Calculated properties

beta-NiC₂O₄ / r²SCAN+U / electron effective mass in a direction tilted 12 degrees from the c axis: 2.0 m0 / me*[010]: 3.2 m0 / effective electron mass at 12° to the a* axis: 7.7 m0
Sr₃La₂PuN₆ (space group No. 12) / DFT (r2SCAN) / mean Bader effective charge QB of Sr: 1.43 e / mean Bader effective charge QB of La: 1.82 e / mean Bader effective charge QB of Pu: 2.14 e / mean Bader effective charge QB of N: -1.68 e
Tl₄NpO₅ (space group No. 87) / r²SCAN+U / ⟨V_Bader⟩(Tl): 27.6 Å^3 / ⟨V_Bader⟩(Np): 13.8 Å^3 / ⟨V_Bader⟩(O): 14.0 Å^3
Ti₄TaRh₅ (space group No. 123) / DFT (r2SCAN) / ħω_p (intraband, unscreened): 4.14 eV / minimum unscreened plasma energy over polarizations: 3.21 eV / ħω of the lowest plasmon: 10.10 eV / solar absorptance αs (opaque): 40 % / daylight transmittance of a 10 nm film: 21 % / bandwidth of hyperbolic dispersion: 0.00 eV
Sc2Mg2Ru (space group I4/mmm) / DFT (r2SCAN) / absorption cross section per particle volume (C_abs/V) for a small sphere immersed in water, 400 to 700 nm: 17 μm²/μm³ / absorption cross section per particle volume (C_abs/V) for a small sphere immersed in water, 700 to 1350 nm: 4.8 μm²/μm³
RbI3 (space group Pnma) / r²SCAN+rVV10 / electron band mass: 1.80 m0
LaVSi (space group No. 129) / DFT (r2SCAN) / worst-axis ρ0λ: 51.1 ×10⁻¹⁶ Ω m²
Rh₅Ga₂P (space group No. 55) / DFT (r2SCAN) / absorption cross section per particle volume (C_abs/V) for a small sphere immersed in water, 400 to 700 nm: 15 μm²/μm³ / absorption cross section per particle volume (C_abs/V) for a small sphere immersed in water, 700 to 1350 nm: 4.3 μm²/μm³
Y₅Ni₆ (space group No. 65) / DFT (r2SCAN) / L* (CIELAB colour): 81 / color coordinate a*: 0.00 / CIE 1976 b* coordinate: 3 / chroma (C*ab): 3
C₇H₈BNO₂ (space group No. 19) / hybrid DFT (HSE06) / theoretical minimum direct band gap: 4.71 eV / theoretical band gap with SOC: 4.67 eV
ScHf₂Ru₃ (space group No. 164) / DFT (r2SCAN) / atomic volume: 16.6 A^3/atom
V₉W₄ (space group No. 166) / DFT (r2SCAN) / worst-axis ρ0λ: 21.0 ×10⁻¹⁶ Ω m²
La3Pt4Al2 (space group C2/m) / DFT (r2SCAN) / bulk modulus B: 95 GPa
ScVO₄ (space group No. 12) / DFT (r2SCAN) / shortest V–O distance: 1.65 Å / shortest Sc–O distance: 2.00 Å
UPd₂Sn (space group No. 62) / DFT (r2SCAN) / electronic DOS at the Fermi energy: 0.77 per eV per atom
Na₂HgSnSe₄ (space group No. 82) / r²SCAN+rVV10 shifted to the HSE06 gap / refractive index extrapolated to infinite wavelength: 2.37 / high-frequency dielectric constant ε∞: 5.63 / n at 589 nm: 2.68 / static electronic birefringence: 0.079 / birefringence at a wavelength of 589 nm: 0.010 / energy at which direct absorption first reaches 1 per micrometre: 2.02 eV